Computed values

Task: estimate the r2SCAN on HSE06 geometries result for a pair made of a fluorine-on-oxygen substitution and a nitrogen-on-oxygen substitution in ordered Hf0.5Zr0.5O2 [Pc, #7] (polar orthorhombic phase, Hf and Zr in alternate (001) planes, charge -1, spin 1/2, on the O site with 1 Hf and 2 Zr at a mean 2.11 Å and the O site with 2 Hf and 2 Zr at a mean 2.19 Å, about C1 symmetry, nucleus: F with 2 Zr at 2.17 to 2.33 Å and 1 Hf at 2.25 Å, part of the defect, 2.17 Å from the atom with the most spin) (remark: in a test radical the isotropic part was over 25% off the all-electron value).
Answer: isotropic part of the fluorine-19 hyperfine coupling 5.33 MHz and axial component b of the fluorine-19 hyperfine interaction (A∥ = a_iso + 2b) 7.51 MHz

Task: estimate the r2SCAN on HSE06 geometries result for a pair made of a fluorine-on-nitrogen substitution and a fluorine-on-nitrogen substitution in gallium nitride (charge +1, spin 1/2, about C1 symmetry, nucleus: F with 2 Ga at 1.94 to 2.02 Å and 1 F at 2.22 Å, part of the defect, 4.18 Å from the atom with the most spin) (remark: this charge is never the stable one; rough, as it's sensitive to the k-mesh; in a test radical the isotropic part was over 25% off the all-electron value).
Answer: isotropic part of the fluorine-19 hyperfine coupling 5.05 MHz and axial component b of the fluorine-19 hyperfine interaction (A∥ = a_iso + 2b) 0.80 MHz